Computed values

Compound & Space group & Method & Work function [eV] \\
\hline
hexagonal intermetallic BaPd2Au3(21-30) surface & No. 191 & r²SCAN & 3.8 \\